Simulation summary

| Formula | System | Theory | Remark | ¹⁷O C_Q [MHz] | Asymmetry parameter of the nuclear quadrupole interaction |
|---|---|---|---|---|---|
| amorphous phase of In-Ga-Zn-O with 1:3:2 cation stoichiometry | O atom (bonded to 2 Ga and 1 Zn; 3.63 Å from the defect) at an O vacancy (charge 0; the missing O was bonded to 1 In and 2 Ga; nearest metals Ga at 1.5 Å, Ga at 1.6 Å, In at 2.7 Å, Zn at 3.3 Å and In at 3.5 Å) | DFT-r2SCAN | such values missed their lab check; a learned potential made the glass | 5.31 | 0.13 |